First-principles data

crystal & symmetry & system & theory & result \\
\hline
Ga2S2Se & No. 164 & pressure: 1 GPa & RPBE & density of states within about 0.2 eV of the Fermi level 0.396 states/eV per atom \\
ScAlN2 & No. 166 & - & LDA & energy of formation -2.0 eV/atom \\